compound & space group & method & bulk modulus K [GPa] \\
\hline
Ca$_3$Sb$_2$ & P$\bar{3}$m1 & DFT-PBEsol & 36 \\